the reaction Ir(Me-amd)(CO)* → Ir(CO)* + Me-amd* on Si-terminated IrSi(011) (axes b < a < c), Me-amd: N,N'-dimethylacetamidinate
functional: harmonic transition-state theory on rev-vdW-DF2
remark: this method missed its lab check on barriers
log10 of the forward rate constant in s⁻¹ at 200 °C: 6.4
log10 of the forward rate constant in s⁻¹ at 300 °C: 7.4
log10 of the forward rate constant in s⁻¹ at 400 °C: 8.1
log10 kb (s⁻¹ per site, unit coverages) at 300 °C: 7.2

reaction of adsorbed Si₃H₈ with adsorbed Br to form adsorbed SiH₃SiH₂SiH₂ and adsorbed HBr on the Si-terminated (10-12) facet of NbSi₂
functional: harmonic transition-state theory on optB88-vdW//rev-vdW-DF2
remark: the same calculation in rev-vdW-DF2 missed its lab check on barriers; only an estimate, as no saddle converged
log10 of the forward rate constant in s⁻¹ at 200 °C, per site at unit coverages: -1.9
log10 of the forward rate constant in s⁻¹ at 300 °C, per site at unit coverages: 0.9
log10 of the forward rate constant in s⁻¹ at 400 °C, per site at unit coverages: 2.9
log10 kb (s⁻¹ per site, unit coverages) at 300 °C: 7.2

the reaction SiHI2* → SiHI* + I* on Si-terminated C54-TiSi2(111)
functional: harmonic transition-state theory on r²SCAN+rVV10//rev-vdW-DF2
remark: the same calculation in rev-vdW-DF2 missed its lab check on barriers
log10 of the forward rate constant in s⁻¹ at 200 °C: 11.7
log10 of the forward rate constant in s⁻¹ at 300 °C: 11.8
log10 of the forward rate constant in s⁻¹ at 400 °C: 11.9
log10 kb (s⁻¹ per site, unit coverages) at 300 °C: 9.1

reaction Cu(hfac)(cod)* + O* → Cu(CF3C(O)CC(CF3)O)(cod)* + OH* on Cu(111), cod: 1,5-cyclooctadiene, hfac: hexafluoroacetylacetonate
functional: harmonic transition-state theory on RPBE//rev-vdW-DF2
remark: the barrier may be too low, as DFT didn't follow the whole path
log10 of the forward rate constant in s⁻¹ at 200 °C, per site at unit coverages: 4.8
log10 of the forward rate constant in s⁻¹ at 300 °C, per site at unit coverages: 6.2
log10 of the forward rate constant in s⁻¹ at 400 °C, per site at unit coverages: 7.1
log10 kb (s⁻¹ per site, unit coverages) at 300 °C: 9.5

dissociation step *CH₃C(C)CHCCH₂ → *CH₃C(C)CH + *CH₂C on the (0001) facet of Ru
functional: harmonic transition-state theory on r²SCAN+rVV10//rev-vdW-DF2
remark: the same calculation in rev-vdW-DF2 missed its lab check on barriers
log10 of the forward rate constant in s⁻¹ at 200 °C: 6.3
log10 of the forward rate constant in s⁻¹ at 300 °C: 7.6
log10 of the forward rate constant in s⁻¹ at 400 °C: 8.4
log10 kb (s⁻¹ per site, unit coverages) at 300 °C: 4.4

the reaction cyclo[C(CH2CH3)CH2CH2CH2CHCH]* → cyclo[C(CH2CH3)CH2CH2CHCHCH]* + H* on Mo(110)
functional: harmonic transition-state theory on optB88-vdW//rev-vdW-DF2
remark: the same calculation in rev-vdW-DF2 missed its lab check on barriers
log10 of the forward rate constant in s⁻¹ at 200 °C: 11.5
log10 of the forward rate constant in s⁻¹ at 300 °C: 11.9
log10 of the forward rate constant in s⁻¹ at 400 °C: 12.2
log10 kb (s⁻¹ per site, unit coverages) at 300 °C: 5.2

the reaction C2* → 2 C* on Si-terminated tetragonal MoSi2(112)
functional: harmonic transition-state theory on RPBE//rev-vdW-DF2
remark: the surface itself rearranges; a much lower path may exist
log10 of the forward rate constant in s⁻¹ at 200 °C: -8.5
log10 of the forward rate constant in s⁻¹ at 300 °C: -4.7
log10 of the forward rate constant in s⁻¹ at 400 °C: -2.0
log10 kb (s⁻¹ per site, unit coverages) at 300 °C: 0.4

the reaction Al(C2H5)3Cl* → Al(C2H5)3* + Cl* on Al/Co-terminated CoAl(110)
functional: harmonic transition-state theory on r²SCAN+rVV10//rev-vdW-DF2
remark: the same calculation in rev-vdW-DF2 missed its lab check on barriers; the slab's lower magnetic state isn't used
log10 of the forward rate constant in s⁻¹ at 200 °C: 12.4
log10 of the forward rate constant in s⁻¹ at 300 °C: 12.4
log10 of the forward rate constant in s⁻¹ at 400 °C: 12.5
log10 kb (s⁻¹ per site, unit coverages) at 300 °C: 8.6